First-principles data

## low-density amorphous structure of InGaZnO<sub>4</sub> at 5.53 grams per cubic centimetre, O atom (bonded to 1 Ga and 3 Zn at 1.86 to 2.08 Å), non-defective cell, melt-quench realization 5
r²SCAN results
remark: such values missed their lab check; a learned potential made the glass; the sign means little, as η is near 1
¹⁷O NMR quadrupolar coupling parameter C_Q: 2.48 MHz
quadrupolar asymmetry: 0.90